Formula, System, Theory, Remark, Result
pair of neutral Mo and W atoms in vacuum, "lowest-energy state found, zero impact parameter, as a function of c.m. collision energy", scalar-relativistic CCSD(T), "not checked against measurements; lacks spin-orbit coupling, which matters here; less sure, as one determinant describes the pair poorly", turning-point distance for a collision energy of 3 eV 1.586 Å; turning-point distance for a collision energy of 10 eV 1.496 Å; turning-point distance for a collision energy of 30 eV 1.352 Å
pair of neutral Ga and Cd atoms in vacuum, "lowest-energy state found, zero impact parameter, as a function of c.m. collision energy", scalar-relativistic Hartree-Fock, not checked against measurements, turning-point distance for a collision energy of 1000 eV 0.630 Å; turning-point distance for a collision energy of 3000 eV 0.4555 Å
an isolated pair of neutral N and Rh atoms, "lowest electronic state found, head-on collision, by centre-of-mass energy", scalar-relativistic LDA, not checked against measurements, turning-point distance for a collision energy of 1000 eV 0.4258 Å; turning-point distance for a collision energy of 3000 eV 0.2769 Å
pair of neutral Tc and Pb atoms in vacuum, "lowest-energy state found, zero impact parameter, as a function of c.m. collision energy", scalar-relativistic ωB97M-V, not checked against measurements, turning-point distance for a collision energy of 300 eV 0.996 Å; turning-point distance for a collision energy of 1000 eV 0.748 Å; turning-point distance for a collision energy of 3000 eV 0.547 Å
pair of neutral S and Ir atoms in vacuum, "lowest-energy state found, zero impact parameter, as a function of c.m. collision energy", scalar-relativistic MP2, "not checked against measurements; lacks spin-orbit coupling, which matters here", turning-point distance for a collision energy of 1 eV 1.581 Å; turning-point distance for a collision energy of 3 eV 1.536 Å; turning-point distance for a collision energy of 10 eV 1.430 Å; turning-point distance for a collision energy of 30 eV 1.268 Å; turning-point distance for a collision energy of 100 eV 1.043 Å
pair of neutral C and Pb atoms in vacuum, "lowest-energy state found, zero impact parameter, as a function of c.m. collision energy", scalar-relativistic CCSD(T), "not checked against measurements; lacks spin-orbit coupling, which matters here", turning-point distance for a collision energy of 1 eV 1.580 Å; turning-point distance for a collision energy of 3 eV 1.502 Å; turning-point distance for a collision energy of 10 eV 1.347 Å; turning-point distance for a collision energy of 30 eV 1.147 Å; turning-point distance for a collision energy of 100 eV 0.895 Å
pair of neutral Zr and Au atoms in vacuum, "lowest-energy state found, zero impact parameter, as a function of c.m. collision energy", scalar-relativistic PBE0, not checked against measurements, turning-point distance for a collision energy of 1 eV 1.955 Å; turning-point distance for a collision energy of 3 eV 1.866 Å; turning-point distance for a collision energy of 10 eV 1.685 Å; turning-point distance for a collision energy of 30 eV 1.463 Å; turning-point distance for a collision energy of 100 eV 1.198 Å; turning-point distance for a collision energy of 300 eV 0.964 Å
pair of neutral Fe and Rh atoms in vacuum, "lowest-energy state found, zero impact parameter, as a function of c.m. collision energy", scalar-relativistic CCSD(T), not checked against measurements, turning-point distance for a collision energy of 30 eV 1.240 Å; turning-point distance for a collision energy of 100 eV 1.013 Å; turning-point distance for a collision energy of 300 eV 0.804 Å; turning-point distance for a collision energy of 1000 eV 0.601 Å; turning-point distance for a collision energy of 3000 eV 0.424 Å
pair of neutral Sn and Re atoms in vacuum, "lowest-energy state found, zero impact parameter, as a function of c.m. collision energy", scalar-relativistic r2SCAN, "not checked against measurements; lacks spin-orbit coupling, which matters here", turning-point distance for a collision energy of 1 eV 1.999 Å; turning-point distance for a collision energy of 3 eV 1.919 Å; turning-point distance for a collision energy of 10 eV 1.756 Å; turning-point distance for a collision energy of 30 eV 1.532 Å; turning-point distance for a collision energy of 100 eV 1.246 Å
pair of neutral Cl and Cr atoms in vacuum, "lowest-energy state found, zero impact parameter, as a function of c.m. collision energy", scalar-relativistic Hartree-Fock, not checked against measurements, turning-point distance for a collision energy of 1 eV 1.734 Å; turning-point distance for a collision energy of 3 eV 1.651 Å; turning-point distance for a collision energy of 10 eV 1.474 Å; turning-point distance for a collision energy of 30 eV 1.227 Å; turning-point distance for a collision energy of 100 eV 0.928 Å; turning-point distance for a collision energy of 300 eV 0.703 Å
pair of neutral Ir and Hg atoms in vacuum, "lowest-energy state found, zero impact parameter, as a function of c.m. collision energy", scalar-relativistic MP2, "not checked against measurements; lacks spin-orbit coupling, which matters here; less sure, as one determinant describes the pair poorly", turning-point distance for a collision energy of 1 eV 2.173 Å; turning-point distance for a collision energy of 3 eV 2.026 Å; turning-point distance for a collision energy of 100 eV 1.285 Å
pair of neutral Pd and Tl atoms in vacuum, "lowest-energy state found, zero impact parameter, as a function of c.m. collision energy", scalar-relativistic ωB97M-V, not checked against measurements, turning-point distance for a collision energy of 1000 eV 0.754 Å; turning-point distance for a collision energy of 3000 eV 0.554 Å